Calculated properties

gaseous SeCl4, name: selenium tetrachloride / binary-encounter-Bethe (BEB) theory on G0W0 levels//ωB97X-D3(BJ) (remark: not checked against measurements) / Maxwellian EII rate coefficient at kT_e = 2 eV 3.9e-16 m³/s / Maxwellian EII rate coefficient at kT_e = 3 eV 3.6e-15 m³/s / Maxwellian EII rate coefficient at kT_e = 5 eV 2.5e-14 m³/s / Maxwellian EII rate coefficient at kT_e = 10 eV 1.3e-13 m³/s
amorphous InGaZnO4 with 6.9 OH per nm², reaction O-SiH(NMe2)2* + H2O → O-SiH(NMe2)(OH)* + HNMe2 (co-reactant's ligand exchange; following O-H* + SiH(NMe2)3 → O-SiH(NMe2)2* + HNMe2; the grafted Si is bonded to one O of the surface), 1.16 nm² cell / HSE06-D3(BJ)//r²SCAN+rVV10 (remark: not checked against measurements; one patch of a glass that a learned potential made) / adsorption energy E_ads of the reactant (negative = exothermic) -0.74 eV / energy of the separated products relative to the separated reactants -0.38 eV / reaction energy from separated reactants to separated products at the most favorable site found -0.48 eV / net energy change for adsorption plus surface reaction, starting from separated reactants and excluding product desorption -1.46 eV / energy of desorption of the volatile reaction product 1.08 eV
Ga2O3 (amorphous), Ga atom (bonded to 4 O; 3.65 Å from the defect) at an O vacancy (charge 0; the missing O was bonded to 3 Ga; nearest metals Ga at 1.4 Å, Ga at 1.7 Å, Ga at 2.3 Å, Ga at 3.3 Å and Ga at 3.4 Å) / DFT-r2SCAN (remark: such values missed their lab check; a learned potential made the glass; includes a lasting rearrangement of the glass) / ⁷¹Ga quadrupolar coupling constant C_Q -13.7 MHz / quadrupole asymmetry parameter η 0.89
α-alumina (R-3c), V_Al–Hf_Al center, charge -1, spin 1/2, about C1 symmetry, nucleus: O with 3 Al at 1.76 to 1.84 Å, 2.7 Å from the atom with the most spin / DFT-HSE06 / oxygen-17 hyperfine interaction tensor eigenvalue closest to zero 0.13 MHz / oxygen-17 hyperfine interaction tensor eigenvalue with the middle absolute value 0.17 MHz / ¹⁷O HFC principal value A_ii (greatest in magnitude) -12.4 MHz / core-polarisation term of the isotropic ¹⁷O HFCC 3.13 MHz
reaction Rh(acac)(cod)* + O* → Rh(CH3C(O)CHC(CH2)O)(cod)* + OH* on Rh(211) precovered with 7.9 O per nm², 1.78 nm² cell, acac: acetylacetonate, cod: 1,5-cyclooctadiene / rev-vdW-DF2 (remark: this method missed its lab check on clean surfaces' barriers; the surface itself rearranges; the layer rearranges into a higher form than its reference, and a lower one may exist; the barrier may be too high, as the path starts above the reactants' lowest state) / activation energy relative to the separately adsorbed reactants 1.82 eV
Al(C2H5)2Cp adsorbed on Al-terminated D023-ZrAl3(110) / rev-vdW-DF2 (remark: this method missed its lab check on binding energies; some starts fell apart, so it may be short-lived) / harmonic free energy of adsorption at 10 Pa and 200 °C 0.02 eV / harmonic free energy of adsorption at 10 Pa and 300 °C 0.32 eV / harmonic free energy of adsorption at 10 Pa and 400 °C 0.62 eV
the product complex of the gas-phase ligand exchange RuF5 + TiCl4 → RuClF4 + TiCl3F, quartet / r²SCAN-D4//ωB97X-D3(BJ) (remark: not checked against measurements) / enthalpy minus the summed enthalpies of the isolated reactants, all at 298 K -187.3 kJ/mol
F_O defect in a-Ga-Zn-O (Ga/Zn = 2/1), +1 charge state, F as fluoride coordinated to Ga (1.88 Å) and Zn (2.10 Å) / DFT-r2SCAN (remark: a learned potential made the glass) / largest harmonic vibrational wavenumber with only the defect atoms free to move 494 cm-1 / Bader charge of that F -0.80 e
elementary step CH3OH* → CH3* + OH* on Mo(110) at an Cl precoverage of 5.3 nm⁻², periodic surface cell of 1.12 square nanometres / RPBE//rev-vdW-DF2 (remark: not checked against measurements; the layer rearranges into a higher form than its reference, and a lower one may exist) / reaction energy with each species adsorbed separately -0.86 eV
hexagonal lanthanum oxide (P-3m1), Hf_La–Hf_La center, charge -1, spin 1/2, about C1 symmetry, nucleus: La with 7 O at 2.31 to 2.79 Å, 3.84 Å from the atom with the most spin / DFT-HSE06 (remark: this charge is never the stable one; the cell is far too small for this state) / ∫(ρ↑ − ρ↓) dV over the atom's Voronoi cell 0.005 electrons / d-projected spin magnetization within the atom's PAW sphere 0.003 electrons / f-projected spin magnetization within the atom's PAW sphere 0.002 electrons
α-cristobalite SiO2(101) at a hydroxyl coverage of 4.9 nm⁻² (one OH per silanol Si), reaction O-H* + SiH3Cl → O-SiH3* + HCl (first ligand exchange), computational cell spanning 1.63 nm^2 / HSE06-D3(BJ)//r²SCAN+rVV10 (remark: not checked against measurements) / adsorption energy E_ads of the reactant (negative = exothermic) -0.45 eV / energy of the separated products relative to the separated reactants -0.08 eV / reaction energy from separated reactants to separated products at the most favorable site found -0.18 eV / net energy change for adsorption plus surface reaction, starting from separated reactants and excluding product desorption -0.38 eV / energy of desorption of the volatile reaction product 0.31 eV
amorphous phase of Hf2Si2O5N2, reaction Si-O + HCl → Si-Cl + H-O of one molecule with one Si-O bond, lowest identified by screening such bonds / r²SCAN+rVV10 (remark: barely checked against measurements; a learned potential made the glass; probably about 0.2 eV too low, to judge by coupled cluster on molecules; the search is unsure in glasses with a metal; the molecule may have easier ways to react; the attacked bond doesn't fully break; a higher saddle may lie on the way) / barrier height ΔE‡ relative to the infinitely separated molecule and glass 0.52 eV
gaseous SnCl3(OiPr), name: trichloro(isopropoxo)tin / binary-encounter-Bethe (BEB) theory on Hartree-Fock orbitals with an ωB97M-V threshold (remark: this method missed its lab check) / maximum of the total ionization cross section σ_ion(E) for electron collisions 20.7 Å²
pristine NiAl (110) facet, Cl atom (bonded to Nb, and to Al of the surface; one of 4 alike) of intact adsorbed NbCl5, adsorbed at an areal density of 1.08/nm² / PBEsol ΔSCF on r²SCAN+rVV10 geometries (remark: its lab check passed, but had no case like this) / Cl 2p3/2 core-level binding energy relative to E_F (calibrated against one experimental peak) 198.62 eV
2H-WSe2 (P63/mmc), O on Se's site next to a vacancy of Se, 2H polytype, at the measured lattice, charge -1, Cs but nearly C3v symmetry, atom: the defect's O, with 3 W as neighbours / DFT-r2SCAN / ω_E (stiffest axis, all other atoms clamped) 546 cm-1 / single-atom vibrational frequency along the axis of intermediate stiffness with all other atoms frozen 482 cm-1 / single-atom vibrational frequency in the softest direction with all other atoms frozen 468 cm-1
magnesium aluminate spinel (Fd-3m), point defect Au_Al / DFT-r2SCAN (remark: this charge state isn't settled) / d_min(Au–O), q = +1 2.02 Å / magnitude of the Au displacement from its lattice site for defect charge +1 0.02 Å / d_min(Au–O), q = -2 2.11 Å / magnitude of the Au displacement from its lattice site for defect charge -2 0.77 Å / d_min(Au–O), q = -4 2.53 Å / magnitude of the Au displacement from its lattice site for defect charge -4 0.72 Å
Nb_i in amorphous Si3N4, defect charge +2, E_F at mid-gap, mean over cells (lowest-energy site in each) / r²SCAN+rVV10 on r²SCAN geometries (remark: not checked against measurements; a learned potential made the glass; the guest binds to a flaw of the glass in some cells) / solution energy referenced to bulk Nb 1.58 eV / formation energy with μ_Nb set to the energy of an isolated Nb atom -5.18 eV
a-InGaZnO (In:Ga:Zn = 2:1:2), O atom (bonded to 3 In and 1 Ga; 3.33 Å from the defect) at an O vacancy (charge 0; the missing O was bonded to 3 In and 1 Zn; nearest metals In at 1.7 Å, Zn at 1.8 Å, In at 2.1 Å, In at 2.6 Å and Zn at 3.5 Å) / LAK on r²SCAN geometries (remark: such values missed their lab check; a learned potential made the glass) / C_Q (e²qQ/h) of ¹⁷O -4.34 MHz
amorphous In-Zn-O with In:Zn = 1:3, O atom (bonded to 2 In and 2 Zn; 3.41 Å from the defect) at an O vacancy (charge +2; the missing O was bonded to 1 In and 3 Zn; nearest metals Zn at 2.1 Å, Zn at 2.1 Å, In at 2.5 Å, Zn at 2.8 Å and In at 3.3 Å) / DFT-r2SCAN (remark: not checked against measurements; a learned potential made the glass; without the cell's charged background, about 0.2 eV higher per unit of positive charge; with the core hole its sign may differ) / O 1s BE shift (initial state only) vs. mean O BE of the defect-free film -0.15 eV / initial-state O 1s core-level binding energy shift relative to the same atom in the defect-free structure -0.11 eV
amorphous-phase ZrF4, reaction ZrH2* + F* + SiH4(g) → ZrH3* + SiH3F(g) at a top Zr atom (originally bonded to 6 F), in-plane supercell area: 1.39 nm2 / r²SCAN+rVV10 (remark: not checked against measurements; one site of one small amorphous model) / ΔE_rxn for the ligand-uptake step 0.81 eV
wurtzite aluminum nitride (P63mc), point defect Ru_Al, charge -2, spin 3/2, about C3v symmetry, nucleus: Al with 4 N at 1.87 to 1.91 Å, 5.26 Å from the atom with the most spin, mean of 6 alike / DFT-HSE06 (remark: the isotropic part lacks core polarization) / ²⁷Al isotropic hyperfine coupling constant 1.61 MHz / axial part b of the aluminum-27 hyperfine interaction (A∥ = A_iso + 2b) 0.21 MHz
F-covered Ta(110) (0.8 F atoms per nm² on the terrace), etch step *Ta + *F → TaF(g) (the Ta is an adatom, and takes F from the terrace), in-plane supercell area: 1.23 nm2 / r²SCAN+rVV10 / Ta-F separation at the saddle point (bond formed in the reaction) 2.38 Å / Ta-F distance at the transition state, a bond that the reaction breaks, shorter of two 2.25 Å / Ta–F distance at the saddle point, longer of two bonds broken by the reaction 2.54 Å / lower limit of the imaginary vibrational frequency at the transition state 128 cm-1
RuTi (Pm-3m), Mg diffusion by exchange with a vacancy, occupying the Ti lattice site, associated with a missing Ti atom / RPBE on r²SCAN geometries (remark: the same calculation in r2SCAN missed its lab check; may not be converged with the cell's size; an upper bound) / diffusion activation energy at constant vacancy concentration 2.70 eV
SiGe (F-43m) with Mg on 3.12% of the Si sites (7.3×10²⁰ cm⁻³), ordered alloy, periodic array of neutral dopants, at the undoped r2SCAN lattice, no spin-orbit coupling / TASK on r²SCAN geometries (remark: not checked against measurements) / energy of the L valley above the CBM (undoped) 0.541 eV / doping shift ΔE_L − ΔE_c of the CB valley at L relative to the band edge 0.017 eV